GaAl3PAs3 (R3m), neutral As vacancy (site 2 of 3), 32-atom cell, from the pure elements by PBE (remark: doubtful) => defect formation energy 3.81 eV
CdZnSeTe (R3m), neutral Te on the Se site, 28-atom cell, chemical potentials of the pure elements by PBE+D4 (remark: doubtful: it includes the strain energy of another functional's geometry) => defect formation energy 0.23 eV